First-principles data

Si [Fd-3m], stretched along [111] with all other stress components relaxed to a constant 2 GPa hydrostatic tension, stress and strain in excess of their hydrostatic values
functional: PBEsol
tensile stress (true) at 1% extension: 1.67 GPa
tensile stress (true) at 2.5% extension: 4.11 GPa
tensile stress (true) at 5% extension: 7.91 GPa
tensile stress (true) at 7.5% extension: 11.3 GPa
tensile stress (true) at 10% extension: 14.1 GPa
tensile stress (true) at 12.5% extension: 16.3 GPa

AlN [P6_3mc], hexagonal wurtzite, tensile loading parallel to [0001], cell otherwise free to deform
functional: PBEsol
tensile stress (true) at 1% extension: 3.17 GPa
tensile stress (true) at 2.5% extension: 8.13 GPa
tensile stress (true) at 5% extension: 16.5 GPa
tensile stress (true) at 7.5% extension: 24.6 GPa
tensile stress (true) at 10% extension: 31.8 GPa
tensile stress (true) at 12.5% extension: 37.4 GPa